DFT results

Formula	Case	Method	Remark	Result
near-interface oxygen vacancy in a-HfO$_{2}$/a-SiO$_{2}$	site in the amorphous HfO$_{2}$ film, 0.3 Å off interface 1, bonds to 1 hafnium and 1 silicon	HSE06	one site in one model; a metastable level; a lower structure may be missing; this method missed its lab check; includes rebonding	vertical level above valence band of amorphous HfO2 (charge +1 to +2) -0.02 eV; relaxation energy after the vertical transition (charge +1 to +2) 4.02 eV; mass-weighted displacement ΔQ between the charge states (+2/+1) 12.9 amu^½ Å
an O vacancy near the interface of amorphous HfO2 on amorphous Al2O3	1.0 Å into the amorphous Al2O3 from interface 2, at a site bonded to 2 Al + 1 Hf	HSE06	one site in one model; a metastable level; this method missed its lab check; includes rebonding	vertical level above valence band of amorphous HfO2 (charge +1 to 0) 5.08 eV; relaxation energy after the vertical transition (charge +1 to 0) 1.72 eV; vertical level above valence band of amorphous HfO2 (charge 0 to +1) 1.77 eV; relaxation energy after the vertical transition (charge 0 to +1) 1.59 eV; mass-weighted displacement ΔQ between the charge states (+1/0) 13.5 amu^½ Å